monoclinic Ba₂Pt₆ZnAs (C2/m, No. 12)
functional: r²SCAN
nearest neighbours (Pt–As): 2.45 Å
nearest neighbours (Pt–Zn): 2.57 Å
nearest neighbours (Ba–Pt): 3.20 Å

orthorhombic La₂NiRh₂Si₃ (Amm2, No. 38)
functional: r²SCAN
reflectance (450 nm): 44 %
reflectance (550 nm): 46 %
reflectance (633 nm): 46 %
reflectance (650 nm): 47 %

triclinic C₈H₂₄F₆N₇NiP (P1̄, No. 2)
functional: r²SCAN+rVV10
bulk modulus: 17 GPa

Cu2ZnGaS4 (I-42m)
functional: r²SCAN
states at the Fermi level: 0.64 per eV per atom

Ca2Ni3AlGe4 (P-4m2)
functional: r²SCAN
colour CIELAB (L*): 71
colour CIELAB (a*): 8
colour CIELAB (b*): 8
colour CIELAB (C*): 11

tetragonal La₂Pt₄AgAs₃ (P4̄m2, No. 115)
functional: r²SCAN
wavelength (dip in reflectance): 480 nm
reflectance (dip in reflectance): 44 %

orthorhombic CeScO₃ (Pnma, No. 62)
functional: r²SCAN+U shifted to the HSE06 gap
onset of direct absorption at 1 per μm: 3.63 eV
computed onset above band gap: 0.02 eV
onset of direct absorption at 10 per μm: 6.41 eV
direct absorption at 589 nm: 0.00 per μm
efficiency of an ideal solar cell 0.5 μm thick by direct absorption: 0.6 %

CeAmS3 (Pnma)
functional: r²SCAN
nearest neighbours (Am–S): 2.81 Å
nearest neighbours (Ce–S): 2.83 Å

orthorhombic Hf₄C₂Sb (Cmcm, No. 63)
functional: r²SCAN
nearest neighbours (Hf–C): 2.28 Å
nearest neighbours (Hf–Sb): 2.80 Å

tetragonal Ti₂MnPt₂CuGa₂ (P4̄m2, No. 115)
functional: r²SCAN
plasma frequency: 2.17 eV
rms Fermi velocity: 2.36 ×10⁵ m/s
resistivity times mean free path: 27.2 ×10⁻¹⁶ Ω m²
lowest plasma frequency: 1.87 eV
highest plasma frequency: 2.30 eV
resistivity times mean free path along best axis: 25.3 ×10⁻¹⁶ Ω m²

cubic Fr₂TlInCl₆ (Fm3̄m, No. 225)
functional: r²SCAN+rVV10
volume: 33 Å³ per atom

rhombohedral Sr₄Ag₂Zn (R3̄m, No. 166)
functional: r²SCAN
wavelength (dip in reflectance): 480 nm
reflectance (dip in reflectance): 38 %

orthorhombic Na₂CaVO(PO₄)₂ (Pnma, No. 62)
functional: r²SCAN+U
electrons per atom (filled shells, V 3d): 3.0
band centre from the valence band top (filled shells, V 3d): -3.10 eV
electrons per atom (filled shells, P 3p): 1.0
band centre from the valence band top (filled shells, P 3p): -5.89 eV
electrons per atom (filled shells, O 2p): 5.1
band centre from the valence band top (filled shells, O 2p): -3.60 eV

triclinic C₂₀H₂₀N₆O₈Zn (P1̄, No. 2)
functional: r²SCAN+rVV10
mean Bader basin volume (Zn): 9.0 Å³
mean Bader basin volume (C): 8.6 Å³
mean Bader basin volume (O): 16.6 Å³
mean Bader basin volume (N): 14.3 Å³
mean Bader basin volume (H): 4.0 Å³

CaNiGa2 (Cmcm)
functional: r²SCAN
resistivity times mean free path along worst axis: 18.7 ×10⁻¹⁶ Ω m²

cubic VCrIrSi (F4̄3m, No. 216)
functional: r²SCAN
states at the Fermi level: 0.27 per eV per atom

orthorhombic BaSrAgAu (Amm2, No. 38)
functional: r²SCAN
elastic constant (C44): 15.6 GPa
elastic constant (C55): 17.9 GPa
elastic constant (C66): 15.7 GPa

tetragonal MgFeRh (P4/nmm, No. 129)
functional: r²SCAN
remark: metallic, and in good metals electrons carry most of the heat
bulk over shear modulus: 1.45
longitudinal sound speed: 5.19 km/s
transverse sound speed: 3.11 km/s
mean sound speed: 3.44 km/s
Debye temperature: 416 K
minimum lattice thermal conductivity: 1.0 W/(m K)

Ba5Si4 (C2/m)
functional: r²SCAN
sunlight absorbed by an opaque piece: 58 %
daylight through a 10 nm film: 35 %
width of hyperbolic range: 0.00 eV
mean interband ε2 from 800 to 2500 nm: 15

SrEu2SbBr3 (P4/mmm)
functional: r²SCAN+U
mean spins with what they induce (Eu): 6.97 μB

rhombohedral Tl₃PaU₃Te₈ (R3̄m, No. 166)
functional: r²SCAN+rVV10
formation energy: -0.9 eV per atom

triclinic CsRe(H₃PO₄)(HPO₄)₂ (P1̄, No. 2)
functional: r²SCAN
bulk modulus: 22 GPa

La4BiPSe2 (P2/m)
functional: r²SCAN+rVV10
mean Bader basin volume (La): 23.7 Å³
mean Bader basin volume (Bi): 42.4 Å³
mean Bader basin volume (P): 34.2 Å³
mean Bader basin volume (Se): 34.5 Å³

rhombohedral BaSrPtSi (R3m, No. 160)
functional: r²SCAN+rVV10
absorption of a small sphere in water (400 to 700 nm): 41 μm²/μm³
absorption of a small sphere in water (700 to 1350 nm): 7.5 μm²/μm³

tetragonal Li₂SrUF₈ (I4̄, No. 82)
functional: r²SCAN+U shifted to the HSE06 gap
refractive index at long wavelengths: 1.50
electronic permittivity: 2.26
refractive index at 589 nm: 1.51
birefringence at long wavelengths: 0.025
birefringence at 589 nm: 0.027
Abbe number: 77

PbFCl-type EuBrF (P4/nmm)
functional: r²SCAN
electrons per atom (filled shells, F 2p): 5.5
band centre from the valence band top (filled shells, F 2p): -7.43 eV

monoclinic NiFeV₄O₁₂ (C2, No. 5)
functional: r²SCAN+U
electrons per atom (filled shells, Ni 3d): 8.1
band centre from the valence band top (filled shells, Ni 3d): -3.96 eV
electrons per atom (filled shells, Fe 3d): 6.1
band centre from the valence band top (filled shells, Fe 3d): -3.58 eV
electrons per atom (filled shells, V 3d): 2.9
band centre from the valence band top (filled shells, V 3d): -5.08 eV

tetragonal CuFeAlSe₄ (P4₁22, No. 91)
functional: r²SCAN
volume: 20 Å³ per atom

monoclinic K₃Rh₂IrO₆ (C2/m, No. 12)
functional: r²SCAN
cohesive energy with spin-orbit coupling: 4.28 eV/atom

quadruple perovskite CaCu₃Fe₄O₁₂ (Im3̄, No. 204)
functional: r²SCAN+U
nearest neighbours (Cu–O): 1.85 Å
nearest neighbours (Fe–O): 1.99 Å
nearest neighbours (Ca–O): 2.61 Å

tetragonal LaCuGeF (P4/nmm, No. 129)
functional: r²SCAN
electrons per atom (filled shells, Ge 4s): 1.4
band centre from the Fermi level (filled shells, Ge 4s): -8.71 eV
electrons per atom (filled shells, Ge 4p): 3.2
band centre from the Fermi level (filled shells, Ge 4p): -2.55 eV
electrons per atom (filled shells, F 2p): 5.5
band centre from the Fermi level (filled shells, F 2p): -7.22 eV

trigonal CuGaSe₂ (P3m1, No. 156)
functional: HSE
computed band gap: 0.0 eV
expt.: CuGaSe2 (chalcopyrite): band gap = 1.7 eV (approximate)